compound, space group, system, method, remark, result
Ge8Se3STe4, -, atomically thin sheet, PBEsol, doubtful, electron affinity (EA) 3.62 eV
BaMg6Sn2, "P4/mmm, #123", "Ag_Mg (14-fold site), substituted fraction x = 1/24", PBEsol, -, substitutional energy -0.24 eV
Cu2IrBr6, "R-3, #148", -, rVV10, -, heat of formation -0.54 eV atom⁻¹
CaScAuTe3, "P21/m, #11", "Mn_Sc, substituted fraction x = 1/4", HSEsol, "doubtful: the moment doesn't fit the electron count, so bands are partly filled on this k-mesh", calculated maximum gap around the Fermi energy 0.449 eV; calculated energy of the lowest unoccupied state relative to the highest occupied state 0.000 eV; total magnetic moment per cell 4.75 μB; largest atomic spin magnetic moment 4.556 μB
Ca5Zn4Ge, "P4/mmm, #123", "(110) slab, d_slab = 10.1 Å", r2SCAN+SOC, -, vacuum work function 3.13 eV
RuCo5Al6, "C2/m, #12", "Ir_Co (site 1 of 3), substituted fraction x = 1/15", r2SCAN, -, mean density of states in a window of roughly ±0.4 eV centred on EF 0.261 states/eV per atom
Cd3B2O6, "P-1, #2", "neutral Va_Cd (site 3 of 3), 44 atoms per supercell", AM05, -, total magnetic moment per cell 1.994 μB; largest atomic spin magnetic moment 0.403 μB
CrAl2, I41/amd, "(001) surface, 17.3 Å film", PBEsol, -, mean density of states in a window of roughly ±0.2 eV centred on EF 0.645 states/eV per atom; spin polarisation of the electronic states near the Fermi level 27.73 %; largest atomic spin magnetic moment 2.823 μB